DFT results

| Formula | Symmetry | Method | Heat of formation [eV per atom] |
|---|---|---|---|
| LiAgFe$_4$O$_8$ | R3m | r²SCAN | -1.38 |
| Ti$_3$Cu$_2$Si$_3$ | Cmcm | PBE | -0.59 |
| ScMgAu4 | P4/mmm | r²SCAN | -0.65 |
| LiAlSn | P6$_3$mc | PBE | -0.18 |
| Ba$_2$SF$_2$ | P-3m1 | HSE06 | -3.33 |
| Ce$_2$ScSi$_2$ | P4/mbm | PBE | -0.65 |
| LiCd$_2$FeTe$_4$ | Pm | r2SCAN+rVV10 | -0.42 |
| BaZrTe3 | Cmcm | r2SCAN+rVV10 | -1.46 |
| silver hexathiohypodiphosphate | P-31m | r2SCAN+D4 | -0.20 |
| LuU4N5 | I4/mmm | r²SCAN | -1.60 |
| UPd2Al2 | P4/nmm | r²SCAN | -0.65 |
| Hf$_5$Co$_4$Te$_2$ | I4/mmm | r2SCAN+rVV10 | -0.36 |